First-principles data

r2SCAN shifted to the HSE06 gap + spin-orbit coupling run on Ba2Sr2Bi2S [I4/mmm] finished: n_∞ = 3.10, ε_∞ = 9.62, 589 nm refractive index = 3.46, long-wavelength refractive-index anisotropy = 0.249, optical anisotropy Δn (589 nm) = 0.160, absorption threshold for vertical transitions at α = 1 μm⁻¹ = 0.77 eV
DFT-r2SCAN run on Hf1 P4 Zr3 [Pm-3m, cubic] finished: Hf–P nearest-neighbor distance = 2.64 Å, Zr–P nearest-neighbor distance = 2.64 Å
r2SCAN+U+rVV10 run on Mn2VI6 [C2/m] finished: electron effective mass m_e* along the b direction = 0.58 m_0, electron m* at 24° relative to [101] = 2.8 m_0, electron m* at 17° relative to [10−1] = 33 m_0
DFT-r2SCAN run on F6 Hg3 Se2 Sn1 [C2/m, monoclinic] finished: Hg 5d PDOS per atom integrated over occupied states = 9.9, occupied Hg 5d band centre relative to the VBM = -4.86 eV, Sn 5s PDOS per atom integrated over occupied states = 0.5, occupied Sn 5s band centre relative to the VBM = -6.30 eV, Sn 5p PDOS per atom integrated over occupied states = 0.7, occupied Sn 5p band centre relative to the VBM = -3.81 eV
r2SCAN+rVV10 run on C17H12BrClN2O [P-1, triclinic] finished: C 2p PDOS per atom integrated over occupied states = 2.8, occupied C 2p band centre relative to the VBM = -5.08 eV, H 1s PDOS per atom integrated over occupied states = 0.7, occupied H 1s band centre relative to the VBM = -6.05 eV, O 2p PDOS per atom integrated over occupied states = 4.6, occupied O 2p band centre relative to the VBM = -3.61 eV
DFT-r2SCAN run on Pu2Rh2In [P4/mbm] finished: calculated band-gap energy = 0.00 eV
r2SCAN+rVV10 run on C6H12F6O8S4Sr [C2/c, monoclinic] finished: electron effective mass in a direction tilted 7 degrees from the c axis = 14 m_0, CB effective mass m_e* at 7° from the a* direction = 22 m_0
r2SCAN+rVV10 run on Bi3 Cl7 Te1 [P3m1, trigonal] finished: average Bader charge of Bi = 1.52 e, average Bader charge of Te = -0.38 e, average Bader charge of Cl = -0.60 e
DFT-r2SCAN run on MnRhPdGe [I-4m2] finished: enthalpy of formation = -0.46 eV per atom
DFT-r2SCAN run on Fe1 Pt2 [C2/m, monoclinic] finished: atomic volume = 14.6 A^3/atom
DFT-r2SCAN run on Bi1 O6 Pr3 [R-3, rhombohedral] (remark: 4f levels left out) finished: energy above the convex hull = 55 meV/atom, mass per unit volume = 6.83 g/cm³, ΔE_f with SOC = -2.910 eV per atom
DFT-r2SCAN run on V6FeRu5 [Immm], 99Ru Mössbauer spectrum finished: average isomer shift relative to Ru metal = 0.12 mm/s